DFT results

## TiVO$_3$ [R-3], zirconium at the titanium position (Zr$_\text{Ti}$), site fraction 1/8
r2SCAN meta-GGA results
lattice parameter a: 5.092 Å
c lattice constant: 13.99 Å
doped-site bond distance d$_{avg}$, averaged over the 6 nearest neighbours: 2.098 Å
change in average atomic volume: 1.746 %

## HfNbAg [P4/nmm], (100) slab, 8.5 Å slab
HSEsol results
work function φ: 3.7 eV

## PdNi$_2$Sn$_4$ [R-3m], (10-11) slab, 10.6 Å slab
GAM results
work function φ: 4.2 eV

## Sc3Zr [P-6m2], (11-20) surface, 6.5 Å film
HSE06 hybrid DFT results
work function φ: 3.2 eV

## nickel trialuminide (NiAl$_3$) [Pmmm], neutral vacancy on the aluminum sublattice (VAl) (next to 10 Al and 2 Ni), 32-atom cell, Ni-rich growth conditions
GGA-PBEsol results
remark: doubtful
E$_{form}$: 0.1 eV

## Sc$_4$Ru$_2$ZnGa [R-3m], (11-20) slab, 4.6 Å slab
PET-MAD-S 1.6 (machine-learned potential) results
specific surface energy: 1.5 J m-2

## Zr$_3$ZnO [Cmcm]
MACE-MPA-0 (machine-learned potential) results
mean atomic volume: 17 Å^3/atom

## PtCu$_8$ [I4/mmm], (001) slab, 7.3 Å slab
MEAM (force field) results
specific surface energy: 1.5 J m-2